Calculated properties

When isolated potassium adatom on an unsupported 2H-WSe₂ monolayer is calculated with rev-vdW-DF2 (remark: depends on the cell's size; not checked against measurements), the binding energy of the free neutral atom to the sheet (positive if bound) is 1.08 eV.